First-principles data

1. InAl<sub>3</sub>As<sub>3</sub>Sb [Pm, no. 6], tin replacing aluminum (Sn<sub>Al</sub>) (next to 4 As), 1 in 12: DFT (r2SCAN) energy of substitution 1.9 eV
2. RhSn<sub>4</sub>(101) surface [P4/nbm, no. 125], 8.5 Å film: HSE12 (remark: doubtful: it includes the strain energy of another functional's geometry) surface energy per unit area 0.7 J/m2
3. In<sub>2</sub>Se(0001) surface [P6<sub>3</sub>/mmc, no. 194], 5.6 Å film: DFT (LDA) valence band maximum below the vacuum level 4.9 eV
4. Zr<sub>2</sub>VAl<sub>3</sub> [R-3m, no. 166], neutral vanadium vacancy (Vac<sub>V</sub>), 24-atom cell: DFT-PBEsol density of electronic states g(E) within roughly 0.4 eV on either side of the Fermi level 0.893 states/eV per atom